{"formula": "Ag3SeO3F3", "sg": "R3", "xc": "DFT-PBEsol", "density of states N(E) averaged over approximately E_F ± 0.2 eV [states/eV per atom]": 0.836}
{"formula": "D022 VPt3", "case": "under biaxial strain of +1.5% in the (100) plane", "xc": "DFT (LDA)", "density of states N(E) averaged over approximately E_F ± 0.2 eV [states/eV per atom]": 0.944, "avg. Fermi velocity v_F [10⁵ m/s]": 3.095, "spin polarization near E_F [%]": 26.93, "largest atomic spin magnetic moment [Bohr magnetons]": 0.568, "experiment": "unstrained VPt3 (phase not stated): ordered moment = 1 μB (for V, 1.7 K, atomically ordered)"}
{"formula": "Hf3RhFe2Al3", "sg": "P-62m", "xc": "r²SCAN+rVV10", "density of states N(E) averaged over approximately E_F ± 0.2 eV [states/eV per atom]": 0.721}
{"formula": "ZrMo2C2", "sg": "Immm", "xc": "DFT (r2SCAN)", "density of states N(E) averaged over approximately E_F ± 0.2 eV [states/eV per atom]": 0.553}
{"formula": "Mg4CuZnGa2", "sg": "R-3m", "xc": "DFT (r2SCAN)", "density of states N(E) averaged over approximately E_F ± 0.2 eV [states/eV per atom]": 0.304}
{"formula": "NiRhPdGa", "sg": "F-43m", "case": "under biaxial strain of -2% in the (001) plane", "xc": "DFT (LDA)", "density of states N(E) averaged over approximately E_F ± 0.2 eV [states/eV per atom]": 1.208, "avg. Fermi velocity v_F [10⁵ m/s]": 1.661, "spin polarization near E_F [%]": -47.76, "largest atomic spin magnetic moment [Bohr magnetons]": 0.448, "elastic strain energy [meV/atom]": 2.654, "average in-plane normal stress (+ tensile, − compressive) [GPa]": -1.258}
{"formula": "PdCu5Sn2", "sg": "Pmm2", "xc": "HSE12s", "density of states N(E) averaged over approximately E_F ± 0.2 eV [states/eV per atom]": 0.238}
{"formula": "RuCoAg2Al6", "sg": "P3m1", "case": "constrained to the RuCoCu2Al6 lattice", "xc": "HSE12", "density of states N(E) averaged over approximately E_F ± 0.2 eV [states/eV per atom]": 0.233}
{"formula": "Co4PtNi", "sg": "P-6m2", "xc": "r²SCAN+rVV10", "density of states N(E) averaged over approximately E_F ± 0.2 eV [states/eV per atom]": 0.594, "spin polarization near E_F [%]": -52.86, "largest atomic spin magnetic moment [Bohr magnetons]": 1.958}
{"formula": "Hf2TaGe2", "sg": "P4/mbm", "xc": "TPSS", "density of states N(E) averaged over approximately E_F ± 0.2 eV [states/eV per atom]": 0.384}
{"formula": "CoNi5Ge3", "sg": "Amm2", "xc": "DFT-PBEsol", "density of states N(E) averaged over approximately E_F ± 0.2 eV [states/eV per atom]": 0.626, "spin polarization near E_F [%]": -3.12, "largest atomic spin magnetic moment [Bohr magnetons]": 0.516}
{"formula": "Ag2CuAl5", "sg": "Cmmm", "xc": "rMS-RPBEl", "density of states N(E) averaged over approximately E_F ± 0.2 eV [states/eV per atom]": 0.332}